DFT results

hydroxylated α-cristobalite SiO₂(101) (single silanols, 4.9 OH/nm²), band of the O-H stretch of hydrogen-bonded OH bonded to Si (2 modes per cell) at the reacting site before the step Hf-O-H* + SiH(NMe2)3 → Hf-O-SiH(NMe2)2* + HNMe2 (earlier: HfCl4 binds at O-H and loses Cl as HCl, then H2O replaces the grafted group's Cl with OH, releasing HCl (three times)), 1.6 nm² per periodic cell by DFT-PBEsol → ⟨d⟩ of the stretching bonds 1.004 Å